First-principles data

- LaGd2Ni9 [R-3m]: r²SCAN current spin polarisation (positive for majority spin) -11 %, lowest plasma frequency ω_p along any direction 2.48 eV, plasma frequency maximized over polarization directions 2.51 eV, resistivity × mean free path (ρλ) 19.9 10⁻¹⁶ Ω m², product of bulk resistivity and mean free path along the most favourable axis 19.6 10⁻¹⁶ Ω m², ρ × λ (worst-case axis) 20.1 10⁻¹⁶ Ω m²
- Fe3Co4Ge [P4/mmm]: r²SCAN current spin polarisation (positive for majority spin) 89 %, lowest plasma frequency ω_p along any direction 5.45 eV, plasma frequency maximized over polarization directions 5.49 eV, resistivity × mean free path (ρλ) 13.9 10⁻¹⁶ Ω m², product of bulk resistivity and mean free path along the most favourable axis 13.9 10⁻¹⁶ Ω m², ρ × λ (worst-case axis) 14.0 10⁻¹⁶ Ω m²
- Rh3Cu2 [R-3m]: r²SCAN current spin polarisation (positive for majority spin) 2 %, lowest plasma frequency ω_p along any direction 5.20 eV, plasma frequency maximized over polarization directions 6.94 eV, resistivity × mean free path (ρλ) 6.1 10⁻¹⁶ Ω m², product of bulk resistivity and mean free path along the most favourable axis 5.6 10⁻¹⁶ Ω m², ρ × λ (worst-case axis) 7.3 10⁻¹⁶ Ω m²
- Al5FeHf [P4/mmm, tetragonal]: r²SCAN current spin polarisation (positive for majority spin) 0.00 %, lowest plasma frequency ω_p along any direction 3.05 eV, plasma frequency maximized over polarization directions 3.89 eV, resistivity × mean free path (ρλ) 17.4 10⁻¹⁶ Ω m², product of bulk resistivity and mean free path along the most favourable axis 15.3 10⁻¹⁶ Ω m², ρ × λ (worst-case axis) 23.7 10⁻¹⁶ Ω m²